1. gas-phase addition TS for OsO4 + HI → OsO3(OH)I, along the singlet reaction coordinate: ωB97X-D3(BJ) H-I distance (breaking bond) 1.90 Å, Mayer bond order for the H-I bond being cleaved 0.52, incipient Os–I bond distance 3.18 Å, Mayer bond order of the incipient Os···I bond 0.43, incipient H–O bond distance 1.19 Å, Mayer bond order of the incipient H···O bond 0.46